{"compound": "orthorhombic CaLiSb", "space_group": "Pnma, orthorhombic", "system": "Cd_Li, on 1 of 8 sublattice sites", "method": "r²SCAN", "unit-cell edge length a [Å]": 7.651, "lattice parameter b [Å]": 4.627, "lattice parameter c [Å]": 8.511, "doped-site bond distance d_avg, averaged over the 4 nearest neighbours [Å]": 2.964, "ΔV_atom/V_atom [%]": 1.845}